{"formula": "NbW2Mo8", "sg": "C2/m", "xc": "DFT (r2SCAN)", "imaginary part of the dielectric constant due to interband transitions at 0.5 eV": 38, "imaginary part of the dielectric constant due to interband transitions at 0.75 eV": 22, "imaginary part of the dielectric constant due to interband transitions at 1 eV": 24, "imaginary part of the dielectric constant due to interband transitions at 1.25 eV": 25, "imaginary part of the dielectric constant due to interband transitions at 1.5 eV": 29, "imaginary part of the dielectric constant due to interband transitions at 2 eV": 29}
{"formula": "Pt₂MoGe₂Si", "sg": "Pmc2₁, no. 26", "xc": "DFT (r2SCAN)", "imaginary part of the dielectric constant due to interband transitions at 3 eV": 18, "imaginary part of the dielectric constant due to interband transitions at 5 eV": 14}
{"formula": "CaAu4Zn2Al", "sg": "R-3m", "xc": "DFT (r2SCAN)", "imaginary part of the dielectric constant due to interband transitions at 0.5 eV": 56, "imaginary part of the dielectric constant due to interband transitions at 0.75 eV": 54, "imaginary part of the dielectric constant due to interband transitions at 1 eV": 42, "imaginary part of the dielectric constant due to interband transitions at 1.25 eV": 31, "imaginary part of the dielectric constant due to interband transitions at 1.5 eV": 21, "imaginary part of the dielectric constant due to interband transitions at 2 eV": 15}
{"formula": "CaMgRhIn3", "sg": "Pmma", "xc": "DFT (r2SCAN)", "imaginary part of the dielectric constant due to interband transitions at 0.5 eV": 47, "imaginary part of the dielectric constant due to interband transitions at 0.75 eV": 20, "imaginary part of the dielectric constant due to interband transitions at 1 eV": 23, "imaginary part of the dielectric constant due to interband transitions at 1.25 eV": 22, "imaginary part of the dielectric constant due to interband transitions at 1.5 eV": 31, "imaginary part of the dielectric constant due to interband transitions at 2 eV": 29}
{"formula": "AlPt₂MgSr", "sg": "I4̄m2, no. 119", "xc": "DFT (r2SCAN)", "imaginary part of the dielectric constant due to interband transitions at 0.5 eV": 44, "imaginary part of the dielectric constant due to interband transitions at 0.75 eV": 38, "imaginary part of the dielectric constant due to interband transitions at 1 eV": 25, "imaginary part of the dielectric constant due to interband transitions at 1.25 eV": 24, "imaginary part of the dielectric constant due to interband transitions at 1.5 eV": 22, "imaginary part of the dielectric constant due to interband transitions at 2 eV": 13}
{"formula": "FeCaSrBaO₆", "sg": "F4̄3m, no. 216", "xc": "r2SCAN+U", "imaginary part of the dielectric constant due to interband transitions at 3 eV": 8.9, "imaginary part of the dielectric constant due to interband transitions at 5 eV": 4.7}
{"formula": "Au₄Sr", "sg": "I4/mmm, no. 139", "xc": "DFT (r2SCAN)", "imaginary part of the dielectric constant due to interband transitions at 3 eV": 6.2, "imaginary part of the dielectric constant due to interband transitions at 5 eV": 5.1}
{"formula": "SnHf₂", "sg": "Pnma, no. 62", "xc": "DFT (r2SCAN)", "imaginary part of the dielectric constant due to interband transitions at 0.5 eV": 45, "imaginary part of the dielectric constant due to interband transitions at 0.75 eV": 41, "imaginary part of the dielectric constant due to interband transitions at 1 eV": 38, "imaginary part of the dielectric constant due to interband transitions at 1.25 eV": 29, "imaginary part of the dielectric constant due to interband transitions at 1.5 eV": 24, "imaginary part of the dielectric constant due to interband transitions at 2 eV": 22}
{"formula": "Pt₉Sr₂Ba", "sg": "R3̄m, no. 166", "xc": "DFT (r2SCAN)", "imaginary part of the dielectric constant due to interband transitions at 3 eV": 11, "imaginary part of the dielectric constant due to interband transitions at 5 eV": 5.8}
{"formula": "Al₂Pd₃Sc", "sg": "P4/mmm, no. 123", "xc": "DFT (r2SCAN)", "imaginary part of the dielectric constant due to interband transitions at 0.5 eV": 25, "imaginary part of the dielectric constant due to interband transitions at 0.75 eV": 37, "imaginary part of the dielectric constant due to interband transitions at 1 eV": 39, "imaginary part of the dielectric constant due to interband transitions at 1.25 eV": 24, "imaginary part of the dielectric constant due to interband transitions at 1.5 eV": 14, "imaginary part of the dielectric constant due to interband transitions at 2 eV": 7.4}
{"formula": "BaAuIn2Sn", "sg": "Imm2", "xc": "DFT (r2SCAN)", "imaginary part of the dielectric constant due to interband transitions at 3 eV": 14, "imaginary part of the dielectric constant due to interband transitions at 5 eV": 5.0}
{"formula": "CsCl-type RhMg", "xc": "DFT (r2SCAN)", "imaginary part of the dielectric constant due to interband transitions at 0.5 eV": 33, "imaginary part of the dielectric constant due to interband transitions at 0.75 eV": 20, "imaginary part of the dielectric constant due to interband transitions at 1 eV": 11, "imaginary part of the dielectric constant due to interband transitions at 1.25 eV": 8.2, "imaginary part of the dielectric constant due to interband transitions at 1.5 eV": 8.2, "imaginary part of the dielectric constant due to interband transitions at 2 eV": 9.6}
{"formula": "GaZnAu₄", "sg": "Cmc2₁, no. 36", "xc": "DFT (r2SCAN)", "imaginary part of the dielectric constant due to interband transitions at 3 eV": 8.2, "imaginary part of the dielectric constant due to interband transitions at 5 eV": 4.4}
{"formula": "MnLiK₂Cl₆", "sg": "P3̄m1, no. 164", "xc": "r2SCAN+U+rVV10", "imaginary part of the dielectric constant due to interband transitions at 0.5 eV": 3.4, "imaginary part of the dielectric constant due to interband transitions at 0.75 eV": 0.01, "imaginary part of the dielectric constant due to interband transitions at 1 eV": 0.00, "imaginary part of the dielectric constant due to interband transitions at 1.25 eV": 0.35, "imaginary part of the dielectric constant due to interband transitions at 1.5 eV": 3.9, "imaginary part of the dielectric constant due to interband transitions at 2 eV": 0.46}
{"formula": "Pt4AuZn10", "sg": "R-3m", "xc": "DFT (r2SCAN)", "imaginary part of the dielectric constant due to interband transitions at 0.5 eV": 54, "imaginary part of the dielectric constant due to interband transitions at 0.75 eV": 29, "imaginary part of the dielectric constant due to interband transitions at 1 eV": 36, "imaginary part of the dielectric constant due to interband transitions at 1.25 eV": 33, "imaginary part of the dielectric constant due to interband transitions at 1.5 eV": 32, "imaginary part of the dielectric constant due to interband transitions at 2 eV": 13}
{"formula": "Au₃Rh₂Ti₃", "sg": "P6̄2m, no. 189", "xc": "DFT (r2SCAN)", "imaginary part of the dielectric constant due to interband transitions at 3 eV": 17, "imaginary part of the dielectric constant due to interband transitions at 5 eV": 9.4}
{"formula": "InMg₁₁La", "sg": "C2/m, no. 12", "xc": "DFT (r2SCAN)", "imaginary part of the dielectric constant due to interband transitions at 3 eV": 8.1, "imaginary part of the dielectric constant due to interband transitions at 5 eV": 1.6}
{"formula": "CrW₂", "sg": "I4/mmm, no. 139", "xc": "DFT (r2SCAN)", "imaginary part of the dielectric constant due to interband transitions at 3 eV": 22, "imaginary part of the dielectric constant due to interband transitions at 5 eV": 21}
{"formula": "CuPtSr", "sg": "Imma, no. 74", "xc": "DFT (r2SCAN)", "imaginary part of the dielectric constant due to interband transitions at 0.5 eV": 25, "imaginary part of the dielectric constant due to interband transitions at 0.75 eV": 36, "imaginary part of the dielectric constant due to interband transitions at 1 eV": 53, "imaginary part of the dielectric constant due to interband transitions at 1.25 eV": 38, "imaginary part of the dielectric constant due to interband transitions at 1.5 eV": 24, "imaginary part of the dielectric constant due to interband transitions at 2 eV": 18}
{"formula": "ZnPt₃Ca₂Ge₄", "sg": "P4̄m2, no. 115", "xc": "DFT (r2SCAN)", "imaginary part of the dielectric constant due to interband transitions at 0.5 eV": 60, "imaginary part of the dielectric constant due to interband transitions at 0.75 eV": 45, "imaginary part of the dielectric constant due to interband transitions at 1 eV": 24, "imaginary part of the dielectric constant due to interband transitions at 1.25 eV": 18, "imaginary part of the dielectric constant due to interband transitions at 1.5 eV": 17, "imaginary part of the dielectric constant due to interband transitions at 2 eV": 12}
{"formula": "TaHfSb", "sg": "I4/mmm, no. 139", "xc": "DFT (r2SCAN)", "imaginary part of the dielectric constant due to interband transitions at 0.5 eV": 49, "imaginary part of the dielectric constant due to interband transitions at 0.75 eV": 27, "imaginary part of the dielectric constant due to interband transitions at 1 eV": 28, "imaginary part of the dielectric constant due to interband transitions at 1.25 eV": 28, "imaginary part of the dielectric constant due to interband transitions at 1.5 eV": 24, "imaginary part of the dielectric constant due to interband transitions at 2 eV": 19}
{"formula": "Mg6ZnIn", "sg": "P4/mmm", "xc": "DFT (r2SCAN)", "imaginary part of the dielectric constant due to interband transitions at 0.5 eV": 121, "imaginary part of the dielectric constant due to interband transitions at 0.75 eV": 41, "imaginary part of the dielectric constant due to interband transitions at 1 eV": 50, "imaginary part of the dielectric constant due to interband transitions at 1.25 eV": 56, "imaginary part of the dielectric constant due to interband transitions at 1.5 eV": 27, "imaginary part of the dielectric constant due to interband transitions at 2 eV": 10}
{"formula": "Zn₄RhNi₃", "sg": "Pmmm, no. 47", "xc": "DFT (r2SCAN)", "imaginary part of the dielectric constant due to interband transitions at 0.5 eV": 34, "imaginary part of the dielectric constant due to interband transitions at 0.75 eV": 31, "imaginary part of the dielectric constant due to interband transitions at 1 eV": 32, "imaginary part of the dielectric constant due to interband transitions at 1.25 eV": 28, "imaginary part of the dielectric constant due to interband transitions at 1.5 eV": 25, "imaginary part of the dielectric constant due to interband transitions at 2 eV": 18}
{"formula": "Np2Se5", "sg": "P42/nmc", "xc": "DFT (r2SCAN)", "imaginary part of the dielectric constant due to interband transitions at 3 eV": 5.3, "imaginary part of the dielectric constant due to interband transitions at 5 eV": 9.7}